Crystal  Symmetry  Method  Result
La4RhSe2S  P2/m  r2SCAN+rVV10  ⟨q_Bader⟩(La) 1.55 e; ⟨q_Bader⟩(Rh) -1.86 e; ⟨q_Bader⟩(Se) -1.42 e; ⟨q_Bader⟩(S) -1.52 e
Ca2Au3Bi  Pmm2  DFT-r2SCAN  ⟨q_Bader⟩(Ca) 1.45 e; ⟨q_Bader⟩(Au) -0.83 e; ⟨q_Bader⟩(Bi) -0.40 e
PbHgF6  R-3  DFT-r2SCAN  ⟨q_Bader⟩(Pb) 2.51 e; ⟨q_Bader⟩(Hg) 1.43 e; ⟨q_Bader⟩(F) -0.66 e
tetragonal KMnCl2F  #123  r2SCAN+U  ⟨q_Bader⟩(K) 0.88 e; ⟨q_Bader⟩(Mn) 1.55 e; ⟨q_Bader⟩(Cl) -0.80 e; ⟨q_Bader⟩(F) -0.83 e
monoclinic NaAlH3BP2O10  #15  DFT-r2SCAN  ⟨q_Bader⟩(Na) 0.91 e; ⟨q_Bader⟩(Al) 2.62 e; ⟨q_Bader⟩(H) 0.65 e; ⟨q_Bader⟩(B) 2.46 e; ⟨q_Bader⟩(P) 3.90 e; ⟨q_Bader⟩(O) -1.57 e
orthorhombic SrAl2Se4  #66  r2SCAN+rVV10  ⟨q_Bader⟩(Sr) 1.57 e; ⟨q_Bader⟩(Al) 2.23 e; ⟨q_Bader⟩(Se) -1.51 e
monoclinic C26H28Cl2N4O2RuS2  #5  r2SCAN+rVV10  ⟨q_Bader⟩(Cl) -0.28 e
tetragonal Ti5Co4Zn  #123  DFT-r2SCAN  ⟨q_Bader⟩(Ti) 1.27 e; ⟨q_Bader⟩(Co) -1.33 e; ⟨q_Bader⟩(Zn) -1.03 e
tetragonal Sr2MnRh3Ge4  #115  DFT-r2SCAN  ⟨q_Bader⟩(Sr) 1.39 e; ⟨q_Bader⟩(Mn) 0.55 e; ⟨q_Bader⟩(Rh) -0.84 e; ⟨q_Bader⟩(Ge) -0.20 e
monoclinic Rb4Fe2O5  #15  r2SCAN+U  ⟨q_Bader⟩(Rb) 0.83 e; ⟨q_Bader⟩(Fe) 1.68 e; ⟨q_Bader⟩(O) -1.34 e
La2RhPd3Si4  P-4m2  DFT-r2SCAN  ⟨q_Bader⟩(La) 1.59 e; ⟨q_Bader⟩(Rh) -0.89 e; ⟨q_Bader⟩(Pd) -1.06 e; ⟨q_Bader⟩(Si) 0.22 e
KLa9Si6O26  P3  DFT-r2SCAN  ⟨q_Bader⟩(K) 0.84 e; ⟨q_Bader⟩(La) 2.23 e; ⟨q_Bader⟩(Si) 3.30 e; ⟨q_Bader⟩(O) -1.56 e
rhombohedral BaNi2In  #166  DFT-r2SCAN  ⟨q_Bader⟩(Ba) 1.17 e; ⟨q_Bader⟩(Ni) -0.53 e; ⟨q_Bader⟩(In) -0.11 e
CaY5Mg4  P4/mmm  DFT-r2SCAN  ⟨q_Bader⟩(Ca) 1.09 e; ⟨q_Bader⟩(Y) 0.63 e; ⟨q_Bader⟩(Mg) -1.06 e
hexagonal Y3Sc2Ge3  #193  DFT-r2SCAN  ⟨q_Bader⟩(Y) 1.43 e; ⟨q_Bader⟩(Sc) 1.43 e; ⟨q_Bader⟩(Ge) -2.23 e
triclinic W2O2(PO4)(P2O7)  #2  r2SCAN+U  ⟨q_Bader⟩(W) 3.08 e; ⟨q_Bader⟩(P) 3.91 e; ⟨q_Bader⟩(O) -1.38 e
NiRh3Se8  C2/m  r2SCAN+rVV10  ⟨q_Bader⟩(Ni) 0.48 e; ⟨q_Bader⟩(Rh) 0.30 e; ⟨q_Bader⟩(Se) -0.17 e
cubic NiPtCuZn  #216  DFT-r2SCAN  ⟨q_Bader⟩(Ni) 0.09 e; ⟨q_Bader⟩(Pt) -0.83 e; ⟨q_Bader⟩(Cu) 0.22 e; ⟨q_Bader⟩(Zn) 0.52 e
trigonal Er2O2S  #164  DFT-r2SCAN  ⟨q_Bader⟩(Er) 2.12 e; ⟨q_Bader⟩(O) -1.42 e; ⟨q_Bader⟩(S) -1.40 e
monoclinic KCeVO5  #15  DFT-r2SCAN  ⟨q_Bader⟩(K) 0.87 e; ⟨q_Bader⟩(Ce) 2.43 e; ⟨q_Bader⟩(V) 2.27 e; ⟨q_Bader⟩(O) -1.11 e
orthorhombic Y3Ag5Al6  #71  DFT-r2SCAN  ⟨q_Bader⟩(Y) 1.66 e; ⟨q_Bader⟩(Ag) -1.70 e; ⟨q_Bader⟩(Al) 0.58 e
hexagonal Au6Zn6Ga  #191  DFT-r2SCAN  ⟨q_Bader⟩(Au) -0.54 e; ⟨q_Bader⟩(Zn) 0.45 e; ⟨q_Bader⟩(Ga) 0.52 e
tetragonal Li4AuTl3  #123  DFT-r2SCAN  ⟨q_Bader⟩(Li) 0.86 e; ⟨q_Bader⟩(Au) -1.18 e; ⟨q_Bader⟩(Tl) -0.76 e
orthorhombic Ag2TeO4  #55  DFT-r2SCAN  ⟨q_Bader⟩(Ag) 0.71 e; ⟨q_Bader⟩(Te) 3.26 e; ⟨q_Bader⟩(O) -1.17 e